First-principles data

| Crystal | Symmetry | Case | Functional | Result |
|---|---|---|---|---|
| MgScPdIn | F-43m | - | HSE06 | formation energy -0.6 eV per atom |
| V2CuS4 | Imm2 | at 10 GPa | OFR2 | DOS within ~0.2 eV of EF 0.599 states/eV per atom |